Crystal	Symmetry	System	Method	Result
ordered Hf0.625Zr0.375Si	C2, No. 5	-	vdW-DF-cx	density of electronic states g(E) within roughly 0.4 eV on either side of the Fermi level 0.314 states/eV per atom
Zn6SSe5	P3m1, No. 156	-	AM05	bulk modulus 72 GPa
VSe	P63/mmc, No. 194	on the lattice of VS	DFT-PBE	density of electronic states g(E) within roughly 0.2 eV on either side of the Fermi level 0.698 states/eV per atom; avg. Fermi velocity v_F 3.647 10⁵ m/s
InGaSeTe	R3m, No. 160	+1.2% biaxial strain in the (0001) plane	PBE+D3(BJ)	lattice constant a 4.108 angstrom; unit-cell parameter c 24.64 angstrom; ρ 5.411 g/cc; average nearest-neighbor distance 2.655 angstrom; shortest Ga–neighbor distance in the first coordination shell 2.624 angstrom; longest center-to-vertex distance in the Ga coordination polyhedron 2.689 angstrom
SnGeTi2O8	Pmmm	+1.6% uniaxial strain along [001], other dimensions held	hybrid DFT (HSE06)	calculated energy band gap 3.01 eV
In2GaSb2Bi	Imm2, No. 44	-1.5% uniaxial strain along [001]	DFT (LDA)	ΔE vs. the undeformed cell 0.884 meV per atom; stress along the uniaxial loading direction (positive for tension) -0.536 GPa
B4 MgO	-	-	GLLB-SC	electron band mass 0.43 mₑ
Hf2GeO6	Immm, No. 71	-	DFT-PBE	V/N 10.5 A^3/atom
Cr2ZrCN2	I4mm, No. 107	-2.4% biaxial strain in the (001) plane	DFT-PBEsol	density of electronic states g(E) within roughly 0.2 eV on either side of the Fermi level 0.499 states/eV per atom; spin polarization near the Fermi level 17.43 %; maximum spin magnetic moment on a single atom 1.965 Bohr magnetons; ΔE vs. the undeformed cell 24.34 meV per atom; ⟨σ_∥⟩ (tension positive) -17.05 GPa
FeSbS4	Cm	-	PBE+D3(BJ)	V/N 19.0 A^3/atom
W3ReS8	P-6m2, No. 187	-	DFT-PBEsol	density of electronic states g(E) within roughly 0.4 eV on either side of the Fermi level 0.247 states/eV per atom
Sr2PbZrO6	P4/mmm, No. 123	-	DFT-PBEsol	electron band mass 0.23 mₑ
BiPO4	Cmcm	-	LAK	electron band mass 0.57 mₑ
LiAuTa2O6	R3, No. 146	-	SevenNet-l3i5 (machine-learned potential)	elastic stiffness coefficient c44 47.39 GPa; VRH Poisson's ratio 0.307; polycrystalline longitudinal sound velocity 4.533 km s⁻¹; S-wave velocity of the polycrystalline material 2.392 km s⁻¹; θ_D^el 347.8 K
Ba2TiSnO6	P4/mmm, No. 123	-0.8% biaxial strain in the (100) plane	PET-MAD-S 1.6 (machine-learned potential)	V/N 13.3 A^3/atom
OsCo	Pm-3m, No. 221	-	DFT-PBEsol	formation energy per atom 0.40 eV per atom